1. MAX-phase SnHf$_2$N, (0001) surface plane: the study of adsorption in HSE06+D4 (starting from r2SCAN's structures) ΔE$_{ads}$ of H (HSE06-D4) -1.58 eV, ΔE$_{ads}$ of N (HSE06-D4) -3.22 eV, HSE06-D4 adsorption energy of H relative to that of N 1.65 eV
2. K2VSbSe2S3 [P21/m], (011) surface: the study of adsorption in HSE06+D4 (starting from r2SCAN+rVV10's structures) ΔE$_{ads}$ of H (HSE06-D4) -0.22 eV
3. Mg4CdO5 [C2/m], (101) surface: the study of adsorption in HSE06+D4 (starting from r2SCAN's structures) ΔE$_{ads}$ of H (HSE06-D4) 0.59 eV
4. W3Re2C4 [P63/mmc], (10-10) surface: the study of adsorption in HSE06+D4 (starting from r2SCAN's structures) ΔE$_{ads}$ of H (HSE06-D4) -1.37 eV, ΔE$_{ads}$ of Cl (HSE06-D4) -2.42 eV, HSE06-D4 adsorption energy of H relative to that of Cl 1.04 eV
5. shandite Sn$_2$Ni$_3$S$_2$, (0001) surface plane: the study of adsorption in HSE06+D4 (starting from r2SCAN's structures) ΔE$_{ads}$ of H (HSE06-D4) 0.02 eV, E$_{ads}$ of CO (HSE06+D4) -0.79 eV, E$_{ads}$(H) − E$_{ads}$(CO) (HSE06+D4) 0.80 eV
6. strontium zirconate (SrZrO$_3$) [Pnma], (100) surface plane: the study of adsorption in HSE06+D4 (starting from r2SCAN's structures) ΔE$_{ads}$ of H (HSE06-D4) 0.82 eV
7. BiYS$_3$ [Pnma], (100) surface plane, slab: large: the study of adsorption in HSE06+D4 (starting from r2SCAN+rVV10's structures) (remark: at this coverage) ΔE$_{ads}$ of H (HSE06-D4) 1.02 eV
8. Pd$_{20}$Mg$_3$Si$_6$ [Fm$\bar{3}$m], (111) surface plane: the study of adsorption in HSE06+D4 (starting from r2SCAN's structures) ΔE$_{ads}$ of H (HSE06-D4) -0.55 eV
9. Hg$_2$Os$_2$Zr$_3$ [P4/mmm], (001) surface plane: the study of adsorption in HSE06+D4 (starting from r2SCAN's structures) ΔE$_{ads}$ of H (HSE06-D4) 0.53 eV
10. Mn$_{13}$Ge$_2$I$_{24}$ [P$\bar{3}$], (0001) surface plane, slab: large: the study of adsorption in HSE06+D4 (starting from r2SCAN's structures) ΔE$_{ads}$ of H (HSE06-D4) -0.37 eV
11. Hf$_5$Sc$_5$C$_2$N$_8$ [R$\bar{3}$m], (01$\bar{1}$20) surface plane: the study of adsorption in HSE06+D4 (starting from r2SCAN's structures) ΔE$_{ads}$ of H (HSE06-D4) -0.36 eV